compound & symmetry & theory & result \\
\hline
tetragonal Ba$_2$Ag$_4$Ga$_3$Al & P-4m2 & r2SCAN & electrons per atom (filled shells, Ga 4p) 2.6; band centre from the Fermi level (filled shells, Ga 4p) -2.15 eV; electrons per atom (filled shells, Al 3p) 2.4; band centre from the Fermi level (filled shells, Al 3p) -2.38 eV \\
trigonal BiRh$_2$Te$_3$ & P-3m1 & r2SCAN+rVV10 & electrons per atom (filled shells, Bi 6s) 1.9; band centre from the Fermi level (filled shells, Bi 6s) -11.07 eV; electrons per atom (filled shells, Bi 6p) 2.8; band centre from the Fermi level (filled shells, Bi 6p) -3.18 eV; electrons per atom (filled shells, Rh 4d) 8.4; band centre from the Fermi level (filled shells, Rh 4d) -2.58 eV \\
VSb(PO4)2 & P21/m & r2SCAN+U & electrons per atom (filled shells, P 3p) 1.0; band centre from the valence band top (filled shells, P 3p) -6.53 eV; electrons per atom (filled shells, O 2p) 5.0; band centre from the valence band top (filled shells, O 2p) -4.40 eV \\
rhombohedral Ti$_3$V$_2$Sb(PO$_4$)$_6$ & R3 & r2SCAN+U & electrons per atom (filled shells, Sb 5p) 1.3; band centre from the valence band top (filled shells, Sb 5p) -6.67 eV; electrons per atom (filled shells, P 3p) 1.0; band centre from the valence band top (filled shells, P 3p) -7.61 eV; electrons per atom (filled shells, O 2p) 5.0; band centre from the valence band top (filled shells, O 2p) -5.38 eV \\